{"compound": "Ga4GeSb2Se", "space_group": "I-42m", "system": "temperature: 300, mass of: Sb, mass: 75.0", "method": "Boltzmann equation in r²SCAN+rVV10, with Sb's mass set to 75", "relative coherence contribution to the lattice thermal conductivity at 300 K (BTE, r2SCAN, one element's mass changed) [%]": 2.00, "Γ_4ph/Γ_total of heat-carrying phonons at 300 K (r2SCAN, BTE, mass of one element changed) [%]": 11.0, "κ-weighted median phonon MFP at 300 K with mass substitution on one element (Boltzmann transport, r2SCAN meta-GGA) [nm]": 109.3, "BTE-calculated LTC along the a axis at 300 K using r2SCAN with one element assigned a different mass [W/mK]": 10.07, "κL along b at 300 K (r2SCAN, phonon BTE, modified mass for one element) [W/mK]": 10.07, "r²SCAN Boltzmann transport lattice thermal conductivity κ_lat along c at 300 K with an artificial mass for one element [W/mK]": 10.31}
{"compound": "MgBe2Se3", "space_group": "Cc", "system": "temperature: 300, mass of: Mg, mass: 9.0", "method": "Boltzmann equation in r²SCAN+rVV10, with Mg's mass set to 9", "relative coherence contribution to the lattice thermal conductivity at 300 K (BTE, r2SCAN, one element's mass changed) [%]": 1.00, "Γ_4ph/Γ_total of heat-carrying phonons at 300 K (r2SCAN, BTE, mass of one element changed) [%]": 6.0, "κ-weighted median phonon MFP at 300 K with mass substitution on one element (Boltzmann transport, r2SCAN meta-GGA) [nm]": 123.3, "BTE-calculated LTC along the a axis at 300 K using r2SCAN with one element assigned a different mass [W/mK]": 23.59, "κL along b at 300 K (r2SCAN, phonon BTE, modified mass for one element) [W/mK]": 21.93, "r²SCAN Boltzmann transport lattice thermal conductivity κ_lat along c at 300 K with an artificial mass for one element [W/mK]": 22.67}